First-principles data

With r2SCAN ΔSCF on r2SCAN+rVV10 geometries, we obtain for an F atom (bonded to Ti, and to Hf of the surface; one of 2 alike) of intact adsorbed TiF4 on hydroxylated m-HfO2(-111) with terminal and bridging OH coverages of 2.3 and 2.3 nm⁻² (adsorption density 0.76 nm⁻²) (remark: its lab check passed, but had no case like this) a F 1s BE (vs. E_vac of the adsorbate-free surface, one-point calibration to experiment) of 690.46 eV.